Formula; Space group; Case; Theory; Remark; Result; observed
In4SSe2Te; Cm, #8; isolated sheet, N = 2 layers; PBE+D3(BJ); -; energy of cleavage 0.31 J/m2; -
O6PbSnSr2; C2/m, #12; -; GW (G₀W₀@PBE); -; computed band gap 1.46 eV; -
NiAs-type CrTe(11-20); -; film 4.1 angstroms in thickness; GGA-PBEsol; doubtful: it includes the strain energy of another functional's geometry; surface energy γ 0.48 J/m2; -
α-SiZr; Pnma, #62; -; r²SCAN; -; N(E) within ~0.2 eV of EF 0.249 states/eV per atom; -
CoGe4IrNi6Si4; Pm, #6; -; DFT-LDA; doubtful: it includes the strain energy of another functional's geometry; E_f -0.47 eV per atom; -
FeB-type SiTi(100); -; film 13.1 angstroms in thickness; r2SCAN+rVV10; -; N(E) within ~0.2 eV of EF 0.472 states/eV per atom; -
beta-Sn(110); I41/amd, #141; film 10.5 angstroms in thickness; GGA-PBE; -; work function φ 4.14 eV; Sn (I41/amd): work function 4.38 eV (clean surface in vacuum)
luzonite-type In0.25Ga0.75N; -; -; PET-MAD-S 1.6 (machine-learned potential); -; "G_Hill 92.07 GPa; VRH Young's modulus 235.0 GPa; enthalpy of mixing ΔH_mix from the F-43m end members GaN and InN 44.93 meV per atom; Poisson's ratio (Voigt–Reuss–Hill average) 0.276; theoretical Vickers hardness (Hv, empirical model) 13.90 GPa; polycrystalline P-wave velocity 6.827 km/s"; -
Al2Co; P2/m, #10; -; GGA-PBE; -; E_f -0.32 eV per atom; -
CrB-type SiYb; -; Ar_i[0] center, 32-site supercell; r²SCAN; doubtful: the average over energy may be far from the value at the Fermi level itself, and can even change the other way; N(E) within ~0.4 eV of EF 5.380 states/eV per atom; -
AlGa2InSb4; Cm, #8; -; GGA-PBE; -; "average distance d_avg from Ga to the 4 nearest atoms 2.703 angstrom; average distance d_avg from In to the 4 nearest atoms 2.835 angstrom"; -
pyrite-type O2Sn(001); Pa-3, #205; film 10.3 angstroms in thickness; GGA-PBE; -; "average nearest-neighbor distance ⟨dNN⟩ 2.059 angstrom; z_max − z_min of the slab's atomic positions 9.554 angstrom; shortest interatomic distance 1.995 angstrom"; -
α-MgCl2; R-3m; sheet, 3 layers; r2SCAN+D3(BJ); -; hole effective mass mh* harmonically averaged over directions 5.829 mₑ; -
R-Nb2O5; C2/m, #12; -; r²SCAN; -; "unit-cell parameter a 12.90 angstrom; unit-cell parameter b 3.823 angstrom; lattice constant c 3.976 angstrom; β (conventional cell) 90.71 degrees"; -
γ-GaSe; R3m, #160; isolated sheet, N = 3 layers; PBE+D3(BJ); -; E_vac − E_VBM 5.32 eV; GaSe (phase not stated): ionisation energy 5.4 eV
Sr3Ca3Hg4; Amm2; Al substituting for Hg (site 3 of 3), 12.5% Al; GGA-PBEsol; -; N(E) within ~0.4 eV of EF 0.884 states/eV per atom; -
TiW4(0001); R-3m, #166; film 4.6 angstroms in thickness; GGA-PBE; -; surface energy γ 3.29 J/m2; -
B2 AgSc(110); -; film 14.4 angstroms in thickness; GGA-PBEsol; -; work function φ 3.69 eV; -
ordered MoSe0.5S1.5; -; In_Mo center (next to 4 S and 2 Se) in a sheet, doped with 25% indium; GGA-PBEsol; -; "vertical distance between the top and bottom atoms 3.511 angstrom; doped-site bond distance d_avg, averaged over the 6 nearest neighbours 2.604 angstrom; areal strain based on area per atom 9.084 %"; -
SiGe; C2/c; (001) surface, 13.9 Å film, hydrogen-capped; HSE06@PBE; -; computed band gap 1.56 eV; Si0.5Ge0.5 (alloy, amorphous): optical gap 1.45 eV (film, hydrogenated a-Si,Ge:H, about 50 at.% Ge, glow discharge, Tauc plot)
Sc2InAl2N5; Cm; -; PET-OMAD-S+D3(BJ) (machine-learned potential); -; mean atomic volume 10.1 Å3/atom; -
half-Heusler MnPtSb; -; -; GGA-PBEsol; -; "N(E) within ~0.2 eV of EF 0.310 states/eV per atom; average vF 7.113 10⁵ m/s; spin polarisation near the Fermi level 58.42 %; highest spin magnetic moment among all atomic sites 4.093 Bohr magnetons"; ordered moment 4.02 μB (half-Heusler, for Mn, spin moment only, XMCD sum rules)
CoFeSn2; P6/mmm, #191; -; GGA-PBE; -; E_f -0.04 eV per atom; -
MoReS5SeW; -; isolated sheet; MACE-MPA-0 (machine-learned potential); -; E_f -0.65 eV per atom; -